compound  space group  case  functional  remark  result
reaction H3PO4 + GeH2(OH)(SiH3) → H2O + P(O)(OH)2(OGeH2SiH3) in aqueous solution  -  non-ionized species at 1 mol·L⁻¹ in pure water, solvent not modeled explicitly  r²SCAN-D4/SMD//B3LYP-D4  checked against only a few measurements  Gibbs free energy of reaction at 25 °C -10.4 kJ/mol
CH3Cl/Ru(0001)  -  -  RPBE//rev-vdW-DF2  the same calculation in rev-vdW-DF2 missed its lab check  E_ads (negative if bound) 0.01 eV; E_f [CH4(g)/HCl(g)/H2(g) reference] 0.95 eV
rutile TiO2 with 2 Al for Ti and 1 O vacancy in 16 formula units  -  lowest arrangement found, (110) film clamped to the lattice of SnO2, space group P1, the ideal rutile cell's axes a ≤ b, single domain at 0 K and fixed strain  r²SCAN+rVV10 with PBEsol's Born charges and ε∞  this method missed its lab check; the rutile cell can't hold a distortion that may lower it; for one orientation of the dopants; the cell is polar, so this may be a frozen ferroelectric's response; r2SCAN+rVV10 missed a lab check of how strain shifts anatase's soft mode; undoped rutile TiO2 comes out much too soft  through-thickness polarization induced by a 1 MV/cm field (polarity with the stronger response) 3.26 μC/cm2; energy stored per unit volume at a through-thickness field of 1 MV/cm of the softer polarity 1.63 J/cm³
reaction Cr(OH)(g) + e⁻ → Cr(g) + OH⁺(g) + 2e⁻  -  -  PBE0-D3(BJ)//ωB97X-D3(BJ)  not checked against measurements  0 K thermochemical limit for the reaction 16.42 eV
amorphous HfO2 surface with a starting OH density of 6.7 nm⁻², of which 6.7 nm⁻² has been replaced by fluorine  -  surface unit cell of 1.20 nm²  HSE06//r²SCAN+rVV10  a rebuilt layer, which a real surface needn't reach; one patch of a glass that a learned potential made  E_VBM − E_vac for the upper half of the slab -8.41 eV; lowest empty level of the top half of the slab, measured from vacuum -2.82 eV
Li3Pb  Fm-3m  -  RPBE + Boltzmann transport with electron-phonon scattering  the same calculation in r2SCAN missed its lab check  resistivity due to electron-phonon scattering at 295 K 17.1 μΩ·cm; λ_mfp at 295 K, from ρλ/ρ_e-ph 7.80 nm
gaseous Cu(nacnac)(NH3)  -  name: ammine(N,N'-dimethyl-2,4-pentanediiminato)copper  ωB97M-V without VV10//ωB97X-D3(BJ)  -  magnitude of the dipole moment 4.72 D
1,3-diisopropyltriazene adsorbed on α-cristobalite SiO2(101) with 4.9 single silanols per nm²  -  adsorbed without dissociation, 0.61/nm²  RPBE-D3//r²SCAN+rVV10  the same calculation in r2SCAN+rVV10 missed its lab check  adsorption energy E_ads (negative = exothermic) -0.97 eV